Calculated properties

compound	symmetry	system	method	remark	result
LiAgHgSnS₃Te	Cm	-	HSE06	doubtful: it includes the strain energy of another functional's geometry	ΔE vs. P1 order 42.44 meV atom⁻¹
Mg₂AgBr₅	Cmcm	-	LDA	-	CBM effective mass 0.26 m_e
LaCuAl	P6̄m2	-	rev-vdW-DF2	-	formation enthalpy -0.3 eV atom⁻¹
EuNi2Ga	P63/mmc	-	HISS	-	net spin moment 1.8 μB per atom
WMoC	Pca21	+1.6% uniaxial strain along [001]	PBEsol	-	cell volume per atom 12 Å^3/atom
TaVSi6C8	Pm	-1.5% uniaxial strain along [100]	optB88-vdW	-	D(E) averaged from about 0.4 eV below to about 0.4 eV above EF 0.241 states/eV per atom; electron spin polarization in an energy window around EF 3.00 %; largest local spin magnetic moment μ_spin 0.545 μB
ordered Rb₀.₄Na₀.₆Br	C2/m	-	PBEsol	-	CBM effective mass 0.34 m_e
Ti₃TaCoAl₅	P4mm	-	PBEsol	-	D(E) averaged from about 0.2 eV below to about 0.2 eV above EF 0.715 states/eV per atom
Zn₃Sn₃S₄Se₂	C2/m	-	PET-MAD-S 1.6 (machine-learned potential)	without LO-TO splitting	maximum zone-center phonon frequency (no LO-TO splitting) 261 1/cm
Pt₈Li	I4/mmm	-	r2SCAN+SOC	-	D(E) averaged from about 0.2 eV below to about 0.2 eV above EF 0.944 states/eV per atom
Sr6Ca6SnSi5	P-6	-0.75% biaxial strain in the (0001) plane	r2SCAN	-	elastic strain energy 0.986 meV atom⁻¹; average in-plane stress (tensile positive) -0.618 GPa
AgIn3As2Te2	P-4m2	-	PBEsol	-	G_VRH 18.79 GPa; Young's modulus (Voigt–Reuss–Hill average) 50.18 GPa; C11 79.37 GPa; C12 29.97 GPa; C13 42.47 GPa; C33 68.32 GPa